bare Si(001)-2×1 in a supercell containing four dimers, reaction GeH4(g) → GeH3* + H* (dissociative adsorption) at the two atoms of one dimer (bare Si and bare Si), surface cell area 1.18 nm² by r2SCAN+rVV10 (remark: not checked against measurements) => pre-reaction adsorption energy, negative when bound -0.48 eV, energy of the product relative to the separated reactants -2.37 eV
hydroxylated (101) surface of α-cristobalite SiO2, 4.9 OH nm⁻², all single silanols, reaction O-SiH2(NEt2)* + H → O-SiH(NEt2)* + H2 (hydrogen abstraction by a radical; following O-H* + SiH2(NEt2)2 → O-SiH2(NEt2)* + HNEt2; the grafted Si is bonded to one O of the surface), surface cell area 1.63 nm² by ωB97M-V//r2SCAN+rVV10 (remark: not checked against measurements) => pre-reaction adsorption energy, negative when bound 0.06 eV, E_rxn (separated products vs. separated reactants) -0.44 eV, ΔE_rxn from the separated reactants to the adsorbed products, prior to desorption -0.49 eV, E_des of the gaseous product 0.06 eV